Simulation summary

Pb2ScNbO6 [Amm2]
functional: r2SCAN
hole conductivity effective mass (directional harmonic mean): 0.619 m_0

In2Hf2O7 [C2/m], constrained to the In2Ge2O7 lattice
functional: LDA
remark: doubtful
hole conductivity effective mass (directional harmonic mean): 1.481 m_0

PbZrN2 [P4/nmm]
functional: PBEsol
hole conductivity effective mass (directional harmonic mean): 0.232 m_0

Li2TaNbO6 [R-3], ε_[11-20] = -1%, uniaxial
functional: revPBE
remark: doubtful
hole conductivity effective mass (directional harmonic mean): 1.727 m_0

Mo2SSe3 [Pmn21], biaxial ε_∥ = -2.4%, (001) plane
functional: optB88-vdW
hole conductivity effective mass (directional harmonic mean): 1.060 m_0

CrO3 [Ama2], ε_[100] = +1%, uniaxial
functional: LDA
remark: doubtful
hole conductivity effective mass (directional harmonic mean): 2.108 m_0

W3MoSe8 [Pmm2], (010) in-plane biaxial strain of +3%, no out-of-plane cell relaxation
functional: optB88-vdW
hole conductivity effective mass (directional harmonic mean): 0.799 m_0

Li2BaTa2O7 [I4/mmm]
functional: PBEsol
hole conductivity effective mass (directional harmonic mean): 1.415 m_0
Voigt–Reuss–Hill shear modulus: 81.73 GPa
Young's modulus (Voigt–Reuss–Hill average): 198.8 GPa
C11: 352.6 GPa
C12: 109.2 GPa

Zn7Se2Te5 [R3m], biaxial ε_∥ = -2.4%, (0001) plane
functional: revTPSS
hole conductivity effective mass (directional harmonic mean): 0.243 m_0

SnGeSeTe [Pmn21], ε_[100] = +1.5%, uniaxial
functional: GLLB-SC
hole conductivity effective mass (directional harmonic mean): 0.195 m_0

Al4PAs3 [Pmm2], biaxial ε_∥ = -0.8%, (001) plane
functional: PBE
remark: doubtful
hole conductivity effective mass (directional harmonic mean): 0.270 m_0

Pb2ZrTiO6 [Fm-3m]
functional: PBEsol
hole conductivity effective mass (directional harmonic mean): 0.442 m_0